## NiPt (space group Pm$\bar{3}$m)
LDA results
mean density of states in a window of roughly ±0.2 eV centred on E$_{F}$: 1.740 states/eV per atom
Fermi velocity averaged over the Fermi surface: 3.108 10⁵ m/s

## Hf$_{3}$NbN$_{4}$ (space group Pm$\bar{3}$m)
LDA results
mean density of states in a window of roughly ±0.2 eV centred on E$_{F}$: 0.387 states/eV per atom